a learned potential, on a structure that the potential relaxed and DFT didn't run on Be₈Rh in I4/mmm finished: volume by a learned potential, on a structure that it relaxed and DFT didn't = 8.63 Å³ per atom, formation energy by a learned potential, on a structure that it relaxed and DFT didn't = -0.142 eV per atom, energy above rivals by a learned potential, on a structure that it relaxed and DFT didn't = 108 meV per atom
r²SCAN+rVV10 run on ε-Lu₂S₃ finished: volume = 23.4 Å³/atom
the Bethe-Salpeter equation for an X-ray absorption spectrum (on r²SCAN's bands) run on Si₂OS₃ in P3̄1m finished: cross-section at the first peak of the O K edge by the Bethe-Salpeter equation = 2.64 Mb
DFT (r2SCAN) run on AlTi₂Mg₃B₁₂ in P6mm finished: net moment = 0.00 μB/atom
phonons alone in r²SCAN, at 300 K run on ZnYSi in P6̄m2, spin-orbit: if heavy finished: phonon-limited resistivity at 300 K = 23.21 μΩ cm, mean free path of electrons at 300 K in r2SCAN, with any correction for spin-orbit coupling = 7.1 nm
DFT (r2SCAN) run on GaCu₃S₄ in I4̄2m finished: contrast of the reflectance between polarisations at 555 nm = 0 points
DFT (PBEsol) run on Sn₂Cu₃Si₃P₆ in I4̄3m finished: shear modulus = 50 GPa, Young's modulus = 126 GPa
DFT (r2SCAN) run on CrTl₂LiF₆ in P3̄m1 finished: computed band gap = 3.29 eV